Computed values

OOH adsorbed on Ru(0001) precovered with 3.1 Me-amd per nm², 1.59 nm² cell, Me-amd: N,N'-dimethylacetamidinate | r²SCAN+rVV10//rev-vdW-DF2 (remark: the same calculation in rev-vdW-DF2 missed its lab check on clean surfaces; an adsorbed state may be short-lived) | formation energy w.r.t. H2O(g) + H2(g): 3.02 eV
COOH coadsorbed with acac on Ir(111) (acac preadsorbed at 1.9 nm⁻²), 1.61 nm² cell, acac: acetylacetonate | optB88-vdW//rev-vdW-DF2 (remark: the same calculation in rev-vdW-DF2 missed its lab check on clean surfaces) | ΔEf (vs. H2O(g), CH4(g), H2(g)): 0.74 eV
BH on the (100) surface of rhodium | optB88-vdW//rev-vdW-DF2 (remark: the same calculation in rev-vdW-DF2 missed its lab check; some starts fell apart, so it may be short-lived) | formation energy w.r.t. BH3(g) + H2(g): -2.24 eV
CHNH on the Al-terminated (10-11) surface of Ni2Al3 | optB88-vdW//rev-vdW-DF2 (remark: the same calculation in rev-vdW-DF2 missed its lab check) | ΔEf (vs. CH4(g), NH3(g), H2(g)): -0.01 eV
SiClCH2CHCH2 on the Ni/Si-terminated NiSi(010) surface (b < a < c setting) | r²SCAN+rVV10//rev-vdW-DF2 (remark: the same calculation in rev-vdW-DF2 missed its lab check) | formation energy ΔEf with respect to gaseous CH4, SiH4, HCl and H2: -0.26 eV